{"compound": "diamond cubic Si", "space_group": "Fd-3m", "system": "Fe on Si's site, charge -1, spin 5/2, about Td symmetry, nucleus: Si with 4 Si at 2.35 to 2.36 Å, 7.7 Å from the atom with the most spin, mean of 12 alike", "method": "r2SCAN on HSE06 geometries", "remark": "the isotropic part lacks core polarization", "A_iso(²⁹Si) [MHz]": -1.30, "anisotropic HF interaction constant b for ²⁹Si (defined by A∥ = a + 2b) [MHz]": -0.24}